Task: estimate the r2SCAN+rVV10 on rev-vdW-DF2 geometries result for an ordered monolayer of the alkyne C6H10 (R-C≡CH → RCC* + ½ H2, R = butyl) on adsorbate-free Cu(100) surface (1-molecule cell, 3.94 molecules/nm²) (remark: not checked against measurements).
Answer: reaction energy per molecule relative to the uncoated surface and gas-phase molecules (negative = favorable) -1.69 eV and work function of the bare surface 4.69 eV